DFT results

HSEsol predicts that ZnTe (Pmmn) has a calculated energy gap of 2.0 eV. Experimentally, ZnTe (phase not stated) has a band gap of 2.26 eV (300 K, direct; zincblende and wurtzite not distinguished).
r2SCAN meta-GGA gives MgY₃O (R3̄m, #166) a density of states within about 0.4 eV of the Fermi energy of 0.612 states/eV per atom.
HSE06 hybrid DFT predicts that Sr₃Zn₁₁ (Immm, #71) has a formation energy per atom of -0.2 eV atom⁻¹.
DFT (PBEsol) gives hafnium-site zirconium (Zr_Hf) in HfNb₃V₂N₆ (P3m1, #156) (1 in 4) a density of states within about 0.4 eV of the Fermi energy of 0.341 states/eV per atom.
vdW-DF2 predicts that selenium-site tin (SnSe) (site 1 of 2) in ε-indium monoselenide (1 in 16) (remark: doubtful: the moment doesn't fit the electron count, so bands are partly filled on this k-mesh) has a total spin moment ms of the cell of 1.559 Bohr magnetons and a largest local spin magnetic moment μ_spin of 0.261 Bohr magnetons.
PET-MAD-S 1.6 (machine-learned potential) predicts that the (110) surface plane of TiSiC₂ (Pmc2₁, #26) (11.4 Å film) has a surface energy of 2.1 J m-2.
HSE06 hybrid DFT gives BaSbAs (P3m1, #156) a density of states within about 0.4 eV of the Fermi energy of 0.227 states/eV per atom.
HSE12 gives KLi₂SbSe₄ (I4̄2m, #121) a calculated lowest direct bandgap of 2.672 eV.